Computed values

DFT-r2SCAN run on Ba₃ZnIn₃ in C2/m finished: minimum Zn–In interatomic distance = 2.76 angstrom, smallest indium–indium separation d_min = 3.13 angstrom, minimum Ba–Zn interatomic distance = 3.50 angstrom, minimum Ba–In interatomic distance = 3.61 angstrom
DFT-r2SCAN run on PaNpN₂Se in I4mm finished: minimum Pa–N interatomic distance = 2.20 angstrom, minimum Np–N interatomic distance = 2.34 angstrom, minimum Pa–Se interatomic distance = 3.35 angstrom
DFT-r2SCAN run on Hf₂SnC MAX phase in P6₃/mmc finished: modulus of rigidity (G) = 93.5 GPa, E-modulus = 232 GPa, Poisson's coefficient ν = 0.24, theoretical density = 11.7 g/cm3, bulk modulus = 147 GPa, universal anisotropic index = 0.10 [experimental value: Young's modulus = 237 GPa (211 MAX phase), density = 11.8 g/cm³ (theoretical density from lattice parameters), bulk modulus = 169 GPa (MAX phase)]
r2SCAN+rVV10 run on ordered AgTe₀.₅Se₁.₅ in Cc finished: N(EF) = 0.059 per eV per atom
DFT-r2SCAN run on PdPt₂Ga₂ in R3̄m (remark: metallic, and in good metals electrons carry most of the heat) finished: B/G = 3.42, longitudinal speed of sound = 4.21 km s⁻¹, speed of sound (transverse waves) = 1.93 km s⁻¹, average elastic wave velocity vm = 2.17 km s⁻¹, Debye temperature TD = 263 K, minimum lattice thermal conductivity κ_min = 0.74 W/(m K)
DFT-r2SCAN run on La7Co2In3 in Cmmm finished: N(EF) = 0.71 per eV per atom
r2SCAN with spin–orbit coupling run on Tl₂SiSe₂S in C2/m finished: valence-band spin splitting = 0.00 meV, valence-band spin-splitting coefficient α = 0.00 eV Å, magnitude of the conduction-band spin splitting = 0.00 meV, CB spin-splitting coefficient α = 0.00 eV Å
r2SCAN+rVV10 run on C₂H₆N₄S₂ in C2/c finished: energy separation between the two highest valence bands = 0.00 eV